[HSE06] ordered GeSe₀.₂₅S₀.₇₅ [P-1, No. 2], C substitutional on Ge, ordered alloy, Wyckoff 2i, site coordination 2 S + 1 Se, d_avg = 2.47 Å: distance from the C atom to its nearest neighbour, S (charge -1) = 1.71 Å, displacement of the C atom from the lattice site (charge -1) = 1.49 Å, distance from the C atom to its nearest neighbour, S (charge -2) = 1.72 Å, displacement of the C atom from the lattice site (charge -2) = 1.35 Å